First-principles data

According to r²SCAN, SnGa4Pt3Ca2 [P-4m2] has an intensity reflection coefficient at 450 nm of 51 %, an intensity reflection coefficient at 550 nm of 58 %, an intensity reflection coefficient at 633 nm of 60 % and an intensity reflection coefficient at 650 nm of 59 %.
At the r²SCAN level, WZr2Si2 [P4/mbm] shows an intensity reflection coefficient at 450 nm of 47 %, an intensity reflection coefficient at 550 nm of 50 %, an intensity reflection coefficient at 633 nm of 51 % and an intensity reflection coefficient at 650 nm of 52 %.
At the r²SCAN level, ZnPt2Ba [R-3m] shows an intensity reflection coefficient at 450 nm of 41 %, an intensity reflection coefficient at 550 nm of 46 %, an intensity reflection coefficient at 633 nm of 46 % and an intensity reflection coefficient at 650 nm of 48 %.
According to r2SCAN+rVV10, Bi2AuCa [P4/nmm] has an intensity reflection coefficient at 450 nm of 57 %, an intensity reflection coefficient at 550 nm of 62 %, an intensity reflection coefficient at 633 nm of 59 % and an intensity reflection coefficient at 650 nm of 59 %.
According to r²SCAN, AlNiCoFe [F-43m] has an intensity reflection coefficient at 450 nm of 63 %, an intensity reflection coefficient at 550 nm of 49 %, an intensity reflection coefficient at 633 nm of 55 % and an intensity reflection coefficient at 650 nm of 58 %.
According to r²SCAN, Sc2C [R-3m] has an intensity reflection coefficient at 450 nm of 28 %, an intensity reflection coefficient at 550 nm of 35 %, an intensity reflection coefficient at 633 nm of 41 % and an intensity reflection coefficient at 650 nm of 42 %.
At the r²SCAN level, SnPdY2 [Amm2] shows an intensity reflection coefficient at 450 nm of 40 %, an intensity reflection coefficient at 550 nm of 53 %, an intensity reflection coefficient at 633 nm of 51 % and an intensity reflection coefficient at 650 nm of 51 %.
According to r²SCAN, PdCuSe2 [Pmna] has an intensity reflection coefficient at 450 nm of 34 %, an intensity reflection coefficient at 550 nm of 39 %, an intensity reflection coefficient at 633 nm of 44 % and an intensity reflection coefficient at 650 nm of 44 %.
According to r²SCAN, Rh3CaB2 [P6/mmm] has an intensity reflection coefficient at 450 nm of 39 %, an intensity reflection coefficient at 550 nm of 50 %, an intensity reflection coefficient at 633 nm of 51 % and an intensity reflection coefficient at 650 nm of 52 %.
At the r²SCAN level, Al2IrNiCo2Mn2 [P-4m2] shows an intensity reflection coefficient at 450 nm of 47 %, an intensity reflection coefficient at 550 nm of 50 %, an intensity reflection coefficient at 633 nm of 47 % and an intensity reflection coefficient at 650 nm of 47 %.
At the r²SCAN level, Sn4AlPd15 [P4/mmm] shows an intensity reflection coefficient at 450 nm of 63 %, an intensity reflection coefficient at 550 nm of 68 %, an intensity reflection coefficient at 633 nm of 66 % and an intensity reflection coefficient at 650 nm of 66 %.
According to r²SCAN, Au4Ag7Sb [C2/m] has an intensity reflection coefficient at 450 nm of 63 %, an intensity reflection coefficient at 550 nm of 76 %, an intensity reflection coefficient at 633 nm of 78 % and an intensity reflection coefficient at 650 nm of 79 %.
At the r²SCAN level, CoRh4Zn2Ge [P4/mmm] shows an intensity reflection coefficient at 450 nm of 55 %, an intensity reflection coefficient at 550 nm of 55 %, an intensity reflection coefficient at 633 nm of 58 % and an intensity reflection coefficient at 650 nm of 58 %.
According to r²SCAN, Ga2Co3CrV2 [Pn-3m] has an intensity reflection coefficient at 450 nm of 65 %, an intensity reflection coefficient at 550 nm of 63 %, an intensity reflection coefficient at 633 nm of 56 % and an intensity reflection coefficient at 650 nm of 54 %.
According to r²SCAN, ZnAu2Y4 [R-3m] has an intensity reflection coefficient at 450 nm of 31 %, an intensity reflection coefficient at 550 nm of 42 %, an intensity reflection coefficient at 633 nm of 52 % and an intensity reflection coefficient at 650 nm of 54 %.
At the r²SCAN level, Al2MnTi [P4/mmm] shows an intensity reflection coefficient at 450 nm of 46 %, an intensity reflection coefficient at 550 nm of 50 %, an intensity reflection coefficient at 633 nm of 51 % and an intensity reflection coefficient at 650 nm of 52 %.
According to r²SCAN, RhSrGe [P213] has an intensity reflection coefficient at 450 nm of 53 %, an intensity reflection coefficient at 550 nm of 54 %, an intensity reflection coefficient at 633 nm of 54 % and an intensity reflection coefficient at 650 nm of 54 %.
At the r²SCAN level, MoCoGa [I4mm] shows an intensity reflection coefficient at 450 nm of 55 %, an intensity reflection coefficient at 550 nm of 58 %, an intensity reflection coefficient at 633 nm of 58 % and an intensity reflection coefficient at 650 nm of 59 %.
According to r²SCAN, AgPt5P [P4/mmm] has an intensity reflection coefficient at 450 nm of 56 %, an intensity reflection coefficient at 550 nm of 63 %, an intensity reflection coefficient at 633 nm of 67 % and an intensity reflection coefficient at 650 nm of 67 %.
At the r²SCAN level, SrPdPtIn2 [P4/nmm] shows an intensity reflection coefficient at 450 nm of 47 %, an intensity reflection coefficient at 550 nm of 65 %, an intensity reflection coefficient at 633 nm of 66 % and an intensity reflection coefficient at 650 nm of 66 %.
According to r²SCAN, VNi6Pt [P-6m2] has an intensity reflection coefficient at 450 nm of 65 %, an intensity reflection coefficient at 550 nm of 67 %, an intensity reflection coefficient at 633 nm of 67 % and an intensity reflection coefficient at 650 nm of 67 %.
At the r²SCAN level, Al9PdSr [P63/mmc] shows an intensity reflection coefficient at 450 nm of 72 %, an intensity reflection coefficient at 550 nm of 68 %, an intensity reflection coefficient at 633 nm of 69 % and an intensity reflection coefficient at 650 nm of 69 %.
According to r²SCAN, Ca2Zn5Sn [Cmcm] has an intensity reflection coefficient at 450 nm of 53 %, an intensity reflection coefficient at 550 nm of 59 %, an intensity reflection coefficient at 633 nm of 57 % and an intensity reflection coefficient at 650 nm of 58 %.
According to r²SCAN, Pd4MgLaSb2 [R-3m] has an intensity reflection coefficient at 450 nm of 39 %, an intensity reflection coefficient at 550 nm of 41 %, an intensity reflection coefficient at 633 nm of 52 % and an intensity reflection coefficient at 650 nm of 54 %.